Al4SeS5 (C2) was studied in hybrid DFT (HSE06), where its calculated smallest valence-to-conduction band separation at the same k-point equals 3.36 eV, its calculated energy gap including spin-orbit interaction equals 3.06 eV, its crystal density equals 3.27 g/cm³ and its formation energy ΔE_cp relative to the most competing phases equals 56 meV/atom. Within DFT (r2SCAN), the (011) face of lithium vanadium oxide (LiVO3) (P21/c, No. 14) is found to have a γ_surf of 0.37 J m⁻². Within r²SCAN+U, magnesium nickel manganese fluoride (MgNiMnF6) (Pna21, No. 33) (remark: the magnetic order is undecided) is found to have a net magnetization of 0.33 μB/atom. aluminum chromium zirconium nitride (Al3CrZr24N32) (I4/mmm, No. 139) was studied in DFT (r2SCAN) (remark: the magnetic order is undecided), where its max. atomic moment equals 2.37 μB, its magnetization equals 0.05 T and its magnitude of the spin polarisation of the Fermi-level density of states equals 0.00 %.